Formula & Symmetry & Case & Functional & Largest displacement of a host atom [Å] \\
\hline
GaBNSb & R3m & neutral interstitial H atom (Hᵢ), 28-atom supercell & rev-vdW-DF2 & 0.570 \\
D022-TiGa₃ & - & neutral interstitial H atom (Hᵢ), 36-atom supercell & DFT (PBEsol) & 0.103 \\
ferroelectric LiNbO₃ & R3c & neutral interstitial Li (Liᵢ), 40-atom supercell & DFT (PBEsol) & 0.432 \\
rutile SnO₂ & - & neutral interstitial H atom (Hᵢ), 24-atom supercell at +2% (001) epitaxial strain & DFT (PBEsol) & 0.354 \\
In & R-3m & neutral In interstitial, 27-atom cell & r2SCAN meta-GGA & 1.201 \\
wurtzite BN & - & neutral interstitial B (Bᵢ), 48-atom supercell & r2SCAN meta-GGA & 0.719 \\
GaCCl & P3̄m1 & neutral interstitial Ga (Gaᵢ), 24-atom supercell & rev-vdW-DF2 & 1.210 \\
HfPtSi & Pnma & neutral Hf interstitial, 24-atom cell & DFT (PBE) & 2.018 \\
rhombohedral perovskite KNbO₃ & - & neutral O vacancy (VO), 35-atom supercell & DFT (PBE) & 0.376 \\
NaLiO & P6₃/mmc & neutral interstitial O (Oᵢ), 24-atom supercell & DFT (PBE) & 0.728 \\
YCoGa₅ & P4/mmm & neutral interstitial H atom (Hᵢ), 28-atom supercell & DFT (PBE) & 0.139 \\
Ge3Si & Cm & neutral Si interstitial, 36-atom cell & DFT (PBEsol) & 2.400 \\